Calculated properties

1. TbFe2B2 (I4/mmm): r2SCAN (remark: 4f levels left out) calculated band gap E_g 0.0 eV
2. MgPH (No. 5): GW (G0W0@r²SCAN) calculated band gap E_g 3.5 eV
3. BaGe2Cl6 (P-3): HSE06 calculated band gap E_g 4.5 eV
4. KCO2(NO3) (P1): r2SCAN calculated band gap E_g 3.9 eV
5. Al2ScO3N (No. 160): GW (G0W0@r²SCAN) calculated band gap E_g 6.7 eV
6. NaKTeO3 (No. 147): HSE06 calculated band gap E_g 4.6 eV
7. BiAc2Po (No. 166): r2SCAN calculated band gap E_g 0.0 eV
8. LuBi2AuO4 (P4/mmm): HSE06 calculated band gap E_g 0.9 eV
9. SnNaN (No. 186): an optimally tuned hybrid with spin-orbit coupling calculated band gap E_g 1.8 eV
10. CuTh2Te6 (Pm): r²SCAN+rVV10 calculated band gap E_g 0.0 eV
11. Be4IBrF6 (No. 5): HSE06 calculated band gap E_g 5.9 eV
12. ordered Zr0.5Ti0.5Nb2 (No. 164): r2SCAN calculated band gap E_g 0.0 eV